Calculated properties

[r2SCAN+U] MgV₂Si₄O₁₀(OH)F (P1, #1): compression modulus = 57 GPa
[r²SCAN] Rh₃ZnGeTe (P4/nmm, #129): compression modulus = 50 GPa
[r2SCAN+U] GeMoO₄ (P2₁2₁2, #18): compression modulus = 242 GPa
[r²SCAN] PtInSn (F-43m): compression modulus = 108 GPa
[r2SCAN+rVV10] Cs2SrF4 (Pbam): compression modulus = 31 GPa
[r²SCAN] FeRuIrGe (P2₁/m, #11): compression modulus = 246 GPa
[r²SCAN] half-Heusler MnIrSn: compression modulus = 132 GPa
[r²SCAN] Y4Sc3S8 (R-3m): compression modulus = 86 GPa
[r2SCAN+rVV10] zirconium nitride fluoride (P2₁/c, #14): compression modulus = 169 GPa
[r²SCAN] Zr3Ta2Sn3 (P63/mcm): compression modulus = 132 GPa
[r²SCAN] half-Heusler TaIrSn: compression modulus = 198 GPa
[r²SCAN] ordered Sr₀.₂Ca₀.₈O (C2/m, #12): compression modulus = 110 GPa